With DFT-r2SCAN, we obtain for Cu₂Ga₂Se₃Te (C2) (sheared by +2.4% between the [100] and [010] axes) (remark: without LO-TO splitting) a highest phonon wavenumber at q = 0 (without LO–TO splitting) of 240 cm-1.

With MACE-MPA-0 (machine-learned potential), we obtain for In₂Al₃P₄Sb (Cm) (remark: without LO-TO splitting) a highest phonon wavenumber at q = 0 (without LO–TO splitting) of 409 cm-1.

With DFT-PBEsol, we obtain for CdHg₂In₃Sb₃O₃ (Cm) (remark: without LO-TO splitting) a highest phonon wavenumber at q = 0 (without LO–TO splitting) of 580 cm-1.

Calculations on MgPtAgIn (F4̄3m) (in the unit cell of MgPtCuIn) with DFT-HSE06 (remark: without LO-TO splitting) yield a highest phonon wavenumber at q = 0 (without LO–TO splitting) of 266 cm-1.

Calculations on SrAg₂Zn (R3m) with DFT-PBEsol (remark: without LO-TO splitting) yield a highest phonon wavenumber at q = 0 (without LO–TO splitting) of 173 cm-1.

Calculations on CaLa₂PtN (P4/mmm) with PET-MAD-S 1.6 (machine-learned potential) (remark: without LO-TO splitting) yield a highest phonon wavenumber at q = 0 (without LO–TO splitting) of 404 cm-1.

Calculations on TaNbP₂ (Pmm2) (under biaxial strain of +0.75% in the (010) plane) with PET-OMat-S (machine-learned potential) (remark: without LO-TO splitting) yield a highest phonon wavenumber at q = 0 (without LO–TO splitting) of 383 cm-1.

Calculations on LiAgB₂Se₄ (I4̄) (in the unit cell of LiAgB₂S₄) with MACE-MPA-0 (machine-learned potential) (remark: without LO-TO splitting) yield a highest phonon wavenumber at q = 0 (without LO–TO splitting) of 683 cm-1.

With DFT-r2SCAN, we obtain for chalcopyrite BeGeN₂ (remark: without LO-TO splitting) a highest phonon wavenumber at q = 0 (without LO–TO splitting) of 782 cm-1.

Calculations on CdAl4P4Se (R3m) with DFT-PBEsol (remark: without LO-TO splitting) yield a highest phonon wavenumber at q = 0 (without LO–TO splitting) of 449 cm-1.

Calculations on KTaF6 (R-3m) with DFT-r2SCAN (remark: without LO-TO splitting) yield a highest phonon wavenumber at q = 0 (without LO–TO splitting) of 693 cm-1.

Calculations on Pd₅Ni (P4/mmm) with DFT-PBEsol (remark: without LO-TO splitting) yield a highest phonon wavenumber at q = 0 (without LO–TO splitting) of 246 cm-1.

Calculations on Ba₂OsInO₆ (Fm3̄m) with DFT-PBEsol (remark: not the ground state; without LO-TO splitting) yield a highest phonon wavenumber at q = 0 (without LO–TO splitting) of 791 cm-1.

With DFT-PBEsol, we obtain for CdSnO₃ (cadmium metastannate) (R3̄c) (remark: without LO-TO splitting) a highest phonon wavenumber at q = 0 (without LO–TO splitting) of 694 cm-1.

With SevenNet-0+D3(BJ) (machine-learned potential), we obtain for Hg7Se6Te (R3m) (at 1.5 GPa) (remark: without LO-TO splitting) a highest phonon wavenumber at q = 0 (without LO–TO splitting) of 180 cm-1.

Calculations on RbHgInF6 (P312) with N12 (remark: without LO-TO splitting) yield a highest phonon wavenumber at q = 0 (without LO–TO splitting) of 464 cm-1.